Calculated properties

r2SCAN+rVV10 gives silicon on the oxygen site (site 2 of 5) in beta-MgMoO4 (1 in 32) (remark: doubtful: differences from other cells or methods may come from unequal k-meshes, smearings or other settings) a largest spin moment on one atom of 0.423 μB.
HSE06 hybrid DFT gives Eu2CN2Cl2 in C2/m, monoclinic a largest spin moment on one atom of 6.865 μB.
LDA+U gives Rb2NaMnF6 in I4/mmm a largest spin moment on one atom of 3.692 μB.
MGGAC gives MoMnF5 in C2/c, monoclinic a largest spin moment on one atom of 4.626 μB.
r2SCAN meta-GGA predicts that the neutral lanthanum self-interstitial in Sr2LaNbN4 in Pmn21, orthorhombic (32-atom cell) has a largest spin moment on one atom of 0.116 μB.
SOGGA gives a 2D form of Ca2MnI6 in P-31m, trigonal (2 layers) a largest spin moment on one atom of 4.374 μB.
PBEsol+SOC predicts that Mg5MnS6 in C2/m, monoclinic has a largest spin moment on one atom of 4.306 μB and a largest orbital moment on one atom, in size of 0.003 μB.
r2SCAN meta-GGA predicts that Sc2FeS4 in I41/amd has a largest spin moment on one atom of 3.443 μB.
r2SCAN meta-GGA gives triple perovskite Ba3CoTa2O9 a largest spin moment on one atom of 2.673 μB.
DFT (PBEsol) gives MgVO3 in Cmcm, orthorhombic a largest spin moment on one atom of 0.754 μB.
DFT (PBEsol) predicts that the (100) facet of dittmarite-type KH2NiPO5 (8.3 Å film) has a largest spin moment on one atom of 1.613 μB.
DFT-LDA predicts that Zr2MoO6 in C2/m, monoclinic has a largest spin moment on one atom of 0.966 μB.
r2SCAN meta-GGA gives YIr2O6 in P-31m, trigonal (remark: not the ground state) a largest spin moment on one atom of 0.747 μB, a density of states within about 0.2 eV of the Fermi level of 0.211 states/eV per atom and a spin polarisation near the Fermi level of -84.53 %.
HSE06 hybrid DFT gives Ag3Mn3VSe8 in R-3m, rhombohedral a largest spin moment on one atom of 4.279 μB.
DFT-LDA gives a 2D form of DySI in Pmmn, orthorhombic (2 layers) (remark: not the ground state) a largest spin moment on one atom of 5.031 μB.
DFT (PBEsol) gives SrLaCoH6 in F-43m, cubic (remark: doubtful) a largest spin moment on one atom of 0.432 μB.